{"formula": "BiIn₂P", "sg": "P4̄m2, No. 115", "xc": "r²SCAN", "D_calc [g/cm3]": 6.163, "average distance from each atom to its closest neighbor [Å]": 2.685, "mean nearest-neighbour (NN) distance of phosphorus for a coordination number of 4 [Å]": 2.627, "mean nearest-neighbour (NN) distance of bismuth for a coordination number of 4 [Å]": 2.861}
{"formula": "AlCo₄Ga₅Ir₂", "sg": "I4/mmm, No. 139", "xc": "LDA", "remark": "doubtful: it includes the strain energy of another functional's geometry", "E_f [eV atom⁻¹]": -0.44}
{"formula": "CrB-type ScSi", "sg": "Cmcm", "xc": "HISS", "lowest ω_opt(Γ) (< 0 if imaginary) [1/cm]": 198.1}
{"formula": "ordered Ta₀.₅Nb₀.₅Co₃", "sg": "P4/mmm, No. 123", "xc": "MACE-MPA-0 (machine-learned potential)", "remark": "without LO-TO splitting", "ω_max(Γ) [1/cm]": 240}
{"formula": "LiSTl", "sg": "P3m1, No. 156", "case": "+2.25% shear strain between [0001] and [1-100]", "xc": "MACE-MPA-0 (machine-learned potential)", "strain energy per atom [meV per atom]": 0.151, "shear stress component [GPa]": 0.091}
{"formula": "Ba₂H₂Se", "sg": "I4/mmm, No. 139", "case": "on the lattice of Sr2SeH2", "xc": "HSE06", "computed VBM–CBM gap [eV]": 2.92}
{"formula": "Ba₂O₆RuTl", "sg": "Fm3̄m, No. 225", "case": "on the lattice of Ba2RuAlO6", "xc": "rSCAN", "largest single-site spin moment (m_max) [μB]": 1.974}
{"formula": "Hg₂MgTe₄Zn", "sg": "R3m, No. 160", "xc": "r²SCAN+D3(BJ)-ATM", "electron effective mass [m₀]": 0.05}